Computed values

- LaYRu2Ge2Si4 (Amm2, No. 38): rev-vdW-DF2 (remark: doubtful: it includes the strain energy of another functional's geometry) mixing energy relative to LaRuGeSi2 and YRuGeSi2 in the I4mm structure 2.735 meV atom⁻¹